[DFT (r2SCAN)] La2Pd5Zn2 (space group P4/mmm): Im ε_inter at ħω = 3 eV = 12, Im ε_inter at ħω = 5 eV = 7.9
[DFT (r2SCAN)] Sc₄Ru₂CuGa (space group R-3m, #166): Im ε_inter at ħω = 0.5 eV = 51, Im ε_inter at ħω = 0.75 eV = 53, Im ε_inter at ħω = 1 eV = 28, Im ε_inter at ħω = 1.25 eV = 18, Im ε_inter at ħω = 1.5 eV = 13, Im ε_inter at ħω = 2 eV = 12
[DFT (r2SCAN)] CoIr₂Pd (space group R-3m, #166): Im ε_inter at ħω = 3 eV = 14, Im ε_inter at ħω = 5 eV = 5.5
[DFT (r2SCAN)] Ba₂Pd₃Cu (space group R-3m, #166): Im ε_inter at ħω = 3 eV = 14, Im ε_inter at ħω = 5 eV = 6.5
[r2SCAN+rVV10] Y₈GeAs₃Te₄ (space group R-3m, #166): Im ε_inter at ħω = 3 eV = 8.1, Im ε_inter at ħω = 5 eV = 10
[DFT (r2SCAN)] Ca5Ni3 (space group I4/mcm): Im ε_inter at ħω = 0.5 eV = 65, Im ε_inter at ħω = 0.75 eV = 42, Im ε_inter at ħω = 1 eV = 30, Im ε_inter at ħω = 1.25 eV = 23, Im ε_inter at ħω = 1.5 eV = 21, Im ε_inter at ħω = 2 eV = 14
[DFT (r2SCAN)] BaCaMg₆ (space group Amm2, #38): Im ε_inter at ħω = 0.5 eV = 127, Im ε_inter at ħω = 0.75 eV = 57, Im ε_inter at ħω = 1 eV = 41, Im ε_inter at ħω = 1.25 eV = 30, Im ε_inter at ħω = 1.5 eV = 20, Im ε_inter at ħω = 2 eV = 8.7
[DFT (r2SCAN)] Pt₂CuIn₄ (space group R-3m, #166): Im ε_inter at ħω = 0.5 eV = 84, Im ε_inter at ħω = 0.75 eV = 56, Im ε_inter at ħω = 1 eV = 30, Im ε_inter at ħω = 1.25 eV = 18, Im ε_inter at ħω = 1.5 eV = 13, Im ε_inter at ħω = 2 eV = 11
[DFT (r2SCAN)] LuGa3 (space group Pm-3m): Im ε_inter at ħω = 0.5 eV = 61, Im ε_inter at ħω = 0.75 eV = 29, Im ε_inter at ħω = 1 eV = 18, Im ε_inter at ħω = 1.25 eV = 30, Im ε_inter at ħω = 1.5 eV = 42, Im ε_inter at ħω = 2 eV = 33
[DFT (r2SCAN)] Cu₄Au₂Zn (space group I4/mmm, #139): Im ε_inter at ħω = 0.5 eV = 113, Im ε_inter at ħω = 0.75 eV = 95, Im ε_inter at ħω = 1 eV = 56, Im ε_inter at ħω = 1.25 eV = 29, Im ε_inter at ħω = 1.5 eV = 15, Im ε_inter at ħω = 2 eV = 10
[DFT (r2SCAN)] Pr2Mn3Cu9As7 (space group P-6): Im ε_inter at ħω = 3 eV = 15, Im ε_inter at ħω = 5 eV = 8.2
[DFT (r2SCAN)] Sc₂Mg₂Zn (space group I4/mmm, #139): Im ε_inter at ħω = 0.5 eV = 58, Im ε_inter at ħω = 0.75 eV = 57, Im ε_inter at ħω = 1 eV = 44, Im ε_inter at ħω = 1.25 eV = 33, Im ε_inter at ħω = 1.5 eV = 28, Im ε_inter at ħω = 2 eV = 17
[DFT (r2SCAN)] MgIr₅ (space group R32, #155): Im ε_inter at ħω = 3 eV = 23, Im ε_inter at ħω = 5 eV = 7.4
[DFT (r2SCAN)] Ca₂Zn₆Sn (space group P-3m1, #164): Im ε_inter at ħω = 0.5 eV = 75, Im ε_inter at ħω = 0.75 eV = 71, Im ε_inter at ħω = 1 eV = 60, Im ε_inter at ħω = 1.25 eV = 52, Im ε_inter at ħω = 1.5 eV = 40, Im ε_inter at ħω = 2 eV = 19
[DFT (r2SCAN)] YPd₄In (space group F-43m, #216): Im ε_inter at ħω = 0.5 eV = 46, Im ε_inter at ħω = 0.75 eV = 79, Im ε_inter at ħω = 1 eV = 52, Im ε_inter at ħω = 1.25 eV = 37, Im ε_inter at ħω = 1.5 eV = 27, Im ε_inter at ħω = 2 eV = 21
[DFT (r2SCAN)] La₅Ir₂Zn₅ (space group C2/m, #12): Im ε_inter at ħω = 0.5 eV = 100, Im ε_inter at ħω = 0.75 eV = 59, Im ε_inter at ħω = 1 eV = 44, Im ε_inter at ħω = 1.25 eV = 29, Im ε_inter at ħω = 1.5 eV = 19, Im ε_inter at ħω = 2 eV = 12
[DFT (r2SCAN)] Y₃Zn₂Si₄ (space group C2/m, #12): Im ε_inter at ħω = 0.5 eV = 23, Im ε_inter at ħω = 0.75 eV = 20, Im ε_inter at ħω = 1 eV = 24, Im ε_inter at ħω = 1.25 eV = 23, Im ε_inter at ħω = 1.5 eV = 24, Im ε_inter at ħω = 2 eV = 25
[DFT (r2SCAN)] Mg3Pd2Ga (space group Fd-3m): Im ε_inter at ħω = 3 eV = 11, Im ε_inter at ħω = 5 eV = 3.7
[DFT (r2SCAN)] ZrNb₄Ir₅ (space group P4/mmm, #123): Im ε_inter at ħω = 3 eV = 27, Im ε_inter at ħω = 5 eV = 13
[DFT (r2SCAN)] YNiAs (space group P-6m2, #187): Im ε_inter at ħω = 3 eV = 6.0, Im ε_inter at ħω = 5 eV = 8.6
[DFT (r2SCAN)] BaMgZnAl₂ (space group Imm2, #44): Im ε_inter at ħω = 3 eV = 15, Im ε_inter at ħω = 5 eV = 3.6
[DFT (r2SCAN)] ZrPtAl (space group Pnma, #62): Im ε_inter at ħω = 3 eV = 12, Im ε_inter at ħω = 5 eV = 10
[DFT (r2SCAN)] PtZnSn (space group Pnma, #62): Im ε_inter at ħω = 3 eV = 8.3, Im ε_inter at ħω = 5 eV = 4.5
[DFT (r2SCAN)] Ta₂Ru₃Pt₃ (space group Pmmm, #47): Im ε_inter at ħω = 0.5 eV = 39, Im ε_inter at ħω = 0.75 eV = 32, Im ε_inter at ħω = 1 eV = 32, Im ε_inter at ħω = 1.25 eV = 28, Im ε_inter at ħω = 1.5 eV = 27, Im ε_inter at ħω = 2 eV = 39
[DFT (r2SCAN)] Y₂Ni₄GeP₃ (space group P-4m2, #115): Im ε_inter at ħω = 3 eV = 12, Im ε_inter at ħω = 5 eV = 10
[DFT (r2SCAN)] Y₈Ru₃Au₂ (space group Cmmm, #65): Im ε_inter at ħω = 3 eV = 8.1, Im ε_inter at ħω = 5 eV = 7.7
[DFT (r2SCAN)] Nb₁₂IrIn₃ (space group Pmmm, #47): Im ε_inter at ħω = 0.5 eV = 147, Im ε_inter at ħω = 0.75 eV = 68, Im ε_inter at ħω = 1 eV = 48, Im ε_inter at ħω = 1.25 eV = 44, Im ε_inter at ħω = 1.5 eV = 37, Im ε_inter at ħω = 2 eV = 31
[DFT (r2SCAN)] LaMg₂Ga₆ (space group Immm, #71): Im ε_inter at ħω = 3 eV = 23, Im ε_inter at ħω = 5 eV = 5.4
[r2SCAN+rVV10] Ba₈RhPt₃ (space group R-3m, #166): Im ε_inter at ħω = 0.5 eV = 33, Im ε_inter at ħω = 0.75 eV = 23, Im ε_inter at ħω = 1 eV = 15, Im ε_inter at ħω = 1.25 eV = 11, Im ε_inter at ħω = 1.5 eV = 10, Im ε_inter at ħω = 2 eV = 8.7
[r2SCAN+rVV10] Ca₂Zr₂BiSb (space group P4mm, #99): Im ε_inter at ħω = 3 eV = 15, Im ε_inter at ħω = 5 eV = 8.4
[DFT (r2SCAN)] SmCu₂Ge₂ (space group I4/mmm, #139): Im ε_inter at ħω = 3 eV = 13, Im ε_inter at ħω = 5 eV = 10
[DFT (r2SCAN)] Mg₅NiAg₄ (space group P4/mmm, #123): Im ε_inter at ħω = 3 eV = 5.2, Im ε_inter at ħω = 5 eV = 2.8